At the ωB97M-V//ωB97X-D3(BJ) level, the gas-phase dissociation Mo(NtBu)Cl → Mo(NtBu) + Cl (remark: not checked against measurements; a ground state's spin is unsure) shows a D_0 of 5.00 eV.
According to PBE0-D3(BJ)//ωB97X-D3(BJ), the gas-phase dissociation Ru(Me-amd)2 → Ru(Me-amd) + Me-amd (Me-amd: N,N'-dimethylacetamidinato) (remark: not checked against measurements; a ground state's spin is unsure) has a D_0 of 4.44 eV.
According to r2SCAN-D4//ωB97X-D3(BJ), the gas-phase bond fission of SiF2I yielding SiF2 + I (remark: not checked against measurements) has a D_0 of 1.52 eV.
According to ωB97M-V//ωB97X-D3(BJ), the gas-phase dissociation MgCl(NEt2) → Mg(NEt2) + Cl (remark: not checked against measurements) has a D_0 of 5.02 eV.
At the ωB97M-V//ωB97X-D3(BJ) level, the gas-phase dissociation Si(CF3)4 → Si(CF3)3 + CF3 (remark: not checked against measurements) shows a D_0 of 3.65 eV.
At the PBE0-D3(BJ)//ωB97X-D3(BJ) level, the gas-phase dissociation Rh(MeCp)(C2H4) → Rh(MeCp) + C2H4 (remark: not checked against measurements) shows a D_0 of 1.96 eV.
According to CCSD(T)//ωB97X-D3(BJ), the gas-phase bond fission of CHClBrI yielding CHBrI + Cl (remark: not checked against measurements) has a D_0 of 3.11 eV.
At the PBE0-D3(BJ)//ωB97X-D3(BJ) level, the splitting of a free [GaF3]2 molecule into two separate GaF3 monomers (remark: not checked against measurements) shows a D_0 of 1.68 eV.
According to r2SCAN-D4//ωB97X-D3(BJ), the gas-phase dissociation SiF3(NHMe) → SiF3 + NHMe (remark: not checked against measurements) has a D_0 of 4.46 eV.
At the CCSD(T)//ωB97X-D3(BJ) level, the gas-phase dissociation WH6 → WH5 + H (remark: not checked against measurements) shows a D_0 of 2.76 eV.
According to B2GP-PLYP-D3(BJ)//ωB97X-D3(BJ), the gas-phase dissociation InCl2(SMe) → InCl2 + SMe (remark: not checked against measurements) has a D_0 of 2.78 eV.
At the B2GP-PLYP-D3(BJ)//ωB97X-D3(BJ) level, the GeH2 + C2H4 dissociation channel of the isolated GeH2(C2H4) molecule (remark: not checked against measurements) shows a D_0 of 0.78 eV.
At the r2SCAN-D4//ωB97X-D3(BJ) level, the gas-phase dissociation HfCl2(NEt2) → HfCl(NEt2) + Cl (remark: not checked against measurements; the spin-orbit correction may lower a closed shell slightly too much) shows a D_0 of 5.47 eV.
According to PBE0-D3(BJ)//ωB97X-D3(BJ), the gas-phase dissociation WHF3 → WF3 + H (remark: not checked against measurements; a ground state's spin is unsure) has a D_0 of 2.75 eV.
According to CCSD(T)//ωB97X-D3(BJ), the gas-phase bond fission of YOBr yielding YO + Br (remark: not checked against measurements) has a D_0 of 4.03 eV.
According to B2GP-PLYP-D3(BJ)//ωB97X-D3(BJ), the gas-phase dissociation GeH3(iBu) → GeH2(iBu) + H (remark: not checked against measurements) has a D_0 of 3.51 eV.
According to r2SCAN-D4//ωB97X-D3(BJ), the gas-phase bond fission of AsOBr2 yielding AsBr2 + O (remark: not checked against measurements) has a D_0 of 3.56 eV.
At the ωB97M-V//ωB97X-D3(BJ) level, the gas-phase dissociation BH2(OH2) → BH2 + H2O (remark: not checked against measurements; the neutral has a lower form) shows a D_0 of 0.58 eV.
According to r2SCAN-D4//ωB97X-D3(BJ), the Mo(C6H6) + C6H6 dissociation channel of the isolated Mo(C6H6)2 molecule (remark: not checked against measurements) has a D_0 of 3.53 eV.
At the B2GP-PLYP-D3(BJ)//ωB97X-D3(BJ) level, the gas-phase dissociation PMe2(iPr) → PMe(iPr) + CH3 (remark: not checked against measurements) shows a D_0 of 3.05 eV.
At the B2GP-PLYP-D3(BJ)//ωB97X-D3(BJ) level, the gas-phase dissociation GeH2(tBu) → GeH(tBu) + H (remark: not checked against measurements) shows a D_0 of 2.38 eV.
According to PBE0-D3(BJ)//ωB97X-D3(BJ), the gas-phase dissociation WCp2H → WCp2 + H (remark: not checked against measurements) has a D_0 of 2.95 eV.
According to PBE0-D3(BJ)//ωB97X-D3(BJ), the gas-phase dissociation Ge(CH2Ph)Cl3 → Ge(CH2Ph)Cl2 + Cl (remark: not checked against measurements) has a D_0 of 3.90 eV.
At the CCSD(T)//ωB97X-D3(BJ) level, the gas-phase bond fission of ReCl3 yielding ReCl2 + Cl (remark: not checked against measurements) shows a D_0 of 3.14 eV.